Sb on Hf's site in free-standing monolayer 1T-HfS2 / HSE06 / highest stable charge 1 e / lowest stable charge -1 e
rhombohedral BaTiO3 [#160], nitrogen interstitial / HSE06 (remark: a lower state may be missing; this method missed its lab check) / highest stable charge 5 e / lowest stable charge -1 e
AlSb [F-43m], Cu on Al's site / r²SCAN+rVV10 with HSE06 band edges (remark: a charge may not be stable; a further charge may be stable; this method missed its lab check) / highest stable charge 0.00 e
Ga3AlP4 [P-43m], Si on P's site, an ordered alloy / r²SCAN with HSE06 band edges (remark: this method missed its lab check) / highest stable charge 0.00 e / lowest stable charge -1 e
rock-salt PbSe [#225], nitrogen substitutional on selenium / HSE06 (remark: this method missed its lab check) / highest stable charge 0.00 e / lowest stable charge -1 e
rhombohedral YOF, gold interstitial / HSE06 (remark: a lower state may be missing; a charge may not be stable; the carriers may be the host's own; a further charge may be stable; this method missed its lab check) / highest stable charge 4 e
ordered AlSb0.125As0.875 [#216], oxygen substitutional on arsenic, ordered alloy, 24g, Al×4 at 2.47 Å on average / r²SCAN with HSE06 band edges (remark: this method missed its lab check) / highest stable charge 1 e / lowest stable charge -1 e
luzonite Ga0.75Al0.25As [#215], sodium substitutional on aluminum, ordered alloy / HSE06 / highest stable charge 0.00 e / lowest stable charge -2 e
ordered Mg0.25Zn0.75Se [#215], zirconium substitutional on magnesium, ordered alloy / r²SCAN with HSE06 band edges / highest stable charge 2 e / lowest stable charge 0.00 e
zircon-type HfSiO4, potassium substitutional on silicon / r²SCAN with HSE06 band edges / highest stable charge 3 e / lowest stable charge -3 e
rhombohedral Bi2Se3, sodium substitutional on bismuth / r²SCAN+rVV10 with HSE06 band edges (remark: this method missed its lab check) / highest stable charge 0.00 e / lowest stable charge -2 e
cubic BP, silver substitutional on boron / HSE06 / highest stable charge 1 e / lowest stable charge -1 e
Al interstitial inside the layer of free-standing monolayer 2H-MoSe2 / dielectric-dependent range-separated hybrid r²SCAN (remark: its charges may be different centres) / highest stable charge 1 e / lowest stable charge -1 e
ordered Mg0.5Zn0.5Se [#115], palladium interstitial, ordered alloy / r²SCAN+rVV10 with HSE06 band edges (remark: a lower state may be missing; a further charge may be stable) / highest stable charge 2 e / lowest stable charge 0.00 e
monoclinic As2Se3 [#14], platinum interstitial / DD-RSH-CAM (remark: a lower state may be missing; this method missed its lab check) / highest stable charge 2 e / lowest stable charge -2 e
rutile TiO2, chlorine interstitial / r²SCAN with HSE06 band edges (remark: a lower state may be missing; a further charge may be stable; the guest may have taken a host atom's site) / highest stable charge 5 e